| crystal | symmetry | system | method | remark | IP [eV] |
|---|---|---|---|---|---|
| Al3In2GaTe3Se3 | - | sheet | r²SCAN | doubtful | 5.70 |
| Sn3S5Se | Cm, no. 8 | ultrathin sheet, 1 monolayer | DFT-LDA | doubtful | 6.33 |
| γ-tellurium dioxide | - | (010) slab, thickness t = 10.2 Å | WC | - | 5.83 |
| ordered ZnS0.5Se0.5 | P3m1, no. 156 | (11-20) slab, thickness t = 5.8 Å | BLYP+D3 | - | 5.75 |
| ordered SnS0.5Se0.5 | P2_1/m, no. 11 | ultrathin sheet, 1 monolayer | PBE0@PBE | - | 4.87 |
| In3P2As | P3m1, no. 156 | (11-20) slab, thickness t = 4.3 Å | DFT-LDA | - | 5.47 |
| CsBiF6 (cesium hexafluorobismuthate) | R-3, no. 148 | (11-20) slab, thickness t = 12.4 Å | GGA-PBE | - | 9.50 |
| TaGe2Sb | R3m, no. 160 | (11-20) slab, thickness t = 3.7 Å | GGA-PBE | - | 4.79 |
| α-cristobalite GeO2 | P41212 | (001) surface, 7.2 Å film | PBE+D3(BJ) | - | 7.87 |
| ordered In0.5Ga0.5Te | P6_3mc, no. 186 | ultrathin sheet, 2 layers thick | r²SCAN+D3(BJ)-ATM | doubtful | 5.10 |
| CsLiS | P6_3/mmc, no. 194 | (11-20) slab, thickness t = 8.5 Å | GGA-PBEsol | - | 3.69 |
| PtZnO2 | P4/nmm, no. 129 | ultrathin sheet, 1 monolayer | DFT-LDA | - | 5.95 |